We ran r2SCAN on C bound to the N vacancy in NbN (niobium nitride) (#187) (C adjacent to 6 Nb and 2 N) and found that its shortest C-Nb distance is 2.24 Å, its shortest C-N distance is 2.91 Å and its distance of C from the nearest ideal N site (a vacated one) is 0.00 Å.